Simulation summary

With r2SCAN meta-GGA, we obtain for substitutional W on the Ru site at the Σ5(210)[001] symmetric tilt grain boundary of CsCl-type RuAl (solute coverage 2.51 atoms/nm²) (remark: the solute changed the boundary's structure) a d_min(W-Ru) of 2.57 angstrom, a nearest-neighbor W-W distance (shortest) of 2.98 angstrom, a d_min(W-Al) of 2.99 angstrom and a grain boundary expansion relative to the clean boundary, measured along the boundary normal of 0.03 angstrom.